Calculated properties

1. tetragonal LaYScAlO6 (101) in #77: r²SCAN surface energy σ 1.4 J/m2
2. Ir(111)/BaSnO3(110) interface, coincidence cell 3: r2SCAN+rVV10 with HSE06 band edges (remark: this method failed a lab check: a barrier's change between two metals on one substrate) barrier height ΦBn -0.0526 eV, barrier height ΦBp 2.64 eV
3. Zr3P in Cmcm, (021) surface: r²SCAN WF 3.6 eV
4. P63mc BeO(0001)B on P63/mmc MoS2(0001), fit 2: r2SCAN+rVV10 with HSE06 band edges valence band step from the substrate to the film -1.90 eV, conduction band step from the substrate to the film 6.24 eV
5. HgMgS (Hg fraction 0.1875)/MgSSe (Se fraction 0.625) interface (substrate: Zn0.625Cd0.375Se(001)): HSE06 + spin-orbit coupling conduction band step from the first layer to the second layer 0.692 eV, valence band step from the second layer to the first layer -0.0473 eV, calculated energy gap of the first layer 3.10 eV, calculated energy gap of the second layer 3.74 eV
6. trigonal Ca4Ag4Bi2O9 in #147, non-spin-polarized: r²SCAN average volume per atom 15 Å³/atom
7. MgAl2O4(110) grown on Ga2AsP(100) [zincblende (110)]: r2SCAN+rVV10 with HSE06 band edges valence band step from the substrate to the film -3.87 eV, conduction band step from the substrate to the film 1.64 eV
8. Fm-3m Li2S(110) on I-42d CuInSe2(110): r2SCAN+rVV10 separation work 1.02 J/m2, closest atomic contact across the interface 2.31 Å, potential step due to the interface dipole -1.17 eV
9. SrMg(110)/rhombohedral Al2O3(0001) interface: r2SCAN+rVV10 with HSE06 band edges (remark: this method failed a lab check: a barrier's change between two metals on one substrate) barrier height ΦBn 3.39 eV, barrier height ΦBp 4.80 eV
10. a-SiO2/a-HfO2 (oxide layer: 50% Al + 50% Sn): r²SCAN (remark: a learned potential made the glass) threshold-voltage change (ΔVTH) 0.034 V, increase in total thickness (Δd) 2.37 Å, per-cation energy referenced to the corresponding crystalline oxide 0.635 eV
11. hexagonal Ho3Pt2Al4 in #189: PBEsol calculated density 9.38 g/cm^3, decomposition energy (negative if stable) 83 meV atom⁻¹, electronic density of states at the Fermi level N(EF) 0.40 per eV per atom
12. Ba3SnO(110)/ZrB2(10-11) interface: r2SCAN+rVV10 separation work 1.13 J/m2, closest atomic contact across the interface 2.76 Å, work function difference (film minus the substrate) -2.45 eV
13. AlGaN (Al fraction 0.625)/GaN interface (substrate: AlN(0001)): HSE06 + spin-orbit coupling conduction band step from the first layer to the second layer -0.768 eV, calculated energy gap of the first layer 4.69 eV, calculated energy gap of the second layer 3.32 eV
14. I41/amd Mo2N(001) on P63mc AlN(10-10): r2SCAN+rVV10 (remark: this method failed a lab check: work of separation) separation work 2.47 J/m2
15. orthorhombic SrPbO3 in Pnma: r²SCAN shear modulus G 57 GPa, Young modulus 148 GPa
16. CaSO4(100)/V2O5(001) interface: r2SCAN+rVV10 separation work 0.341 J/m2, closest atomic contact across the interface 2.57 Å, potential step due to the interface dipole 0.401 eV
17. NaMgF3(010)/rhombohedral LaAlO3(01-12) interface, coincidence cell 3: r2SCAN+rVV10 closest atomic contact across the interface 1.92 Å
18. NaCl(100) grown on Ca2PI(10-14): r2SCAN+rVV10 with HSE06 band edges valence band step from the substrate to the film -3.80 eV, conduction band step from the substrate to the film 0.558 eV
19. Pd3Sn(100)/CaS(100) interface: r2SCAN+rVV10 closest atomic contact across the interface 2.64 Å, potential step due to the interface dipole 1.82 eV
20. orthorhombic Zr6CuSn2 in #63: r2SCAN+rVV10 incompressibility 114 GPa
21. Fm-3m Pb(110) on P6/mmm NdGa2(10-11): r2SCAN+rVV10 separation work 1.34 J/m2, closest atomic contact across the interface 2.88 Å, work function difference (film minus the substrate) -0.0965 eV
22. I-4 Ni3P(110) on Pm-3m BaZrO3(100): r2SCAN+rVV10 closest atomic contact across the interface 2.03 Å, potential step due to the interface dipole 1.66 eV
23. SrO(100)/Sb2S3(100) interface: r2SCAN+rVV10 separation work 0.453 J/m2, closest atomic contact across the interface 2.01 Å, potential step due to the interface dipole -1.52 eV
24. Cu3Ge(100)/MgSb2O6(101) interface: r2SCAN+rVV10 closest atomic contact across the interface 1.95 Å, potential step due to the interface dipole -0.425 eV